Simulation summary

In2O9RhVZn2 [C2/m] was studied in HSE06 hybrid DFT, where its formation energy from the elements equals -1.60 eV per atom.
Within r2SCAN+rVV10, hexagonal Sb2Te is found to have a mean linear thermal expansion coefficient at 300 K within the full quasi-harmonic approximation (r2SCAN) of 18.6 10⁻⁶/K and a proportion of the positive part of the thermal expansion coefficient α at 300 K cancelled by phonons with Grüneisen parameter γ < 0, from r2SCAN with van der Waals corrections of 2 %.